SrLaMnTaO6 (space group Pc), (010) surface, ending in O over O, from the bulk band edges
functional: r²SCAN+U
electron affinity χ: 2.08 eV

usovite (Ba2CaMgAl2F14), (001) slab, F-terminated, with F and BaAlF beneath, from the bulk band edges
functional: HSE06
electron affinity χ: 0.42 eV

BaTiO3 (space group Amm2), (010) surface, ending in half a plane of O over BaTiO, from the bulk band edges
functional: HSE06
electron affinity χ: 3.16 eV
experimental value: BaTiO3 (phase not stated): electron affinity 3.82 eV (conduction band minimum relative to vacuum)

(110)-oriented SrRh2F11 surface (space group No. 140), terminated by 4 F, with Rh2F3 (out of Rh2F4) and 4 F beneath, from the bulk band edges
functional: HSE06
electron affinity χ: 8.60 eV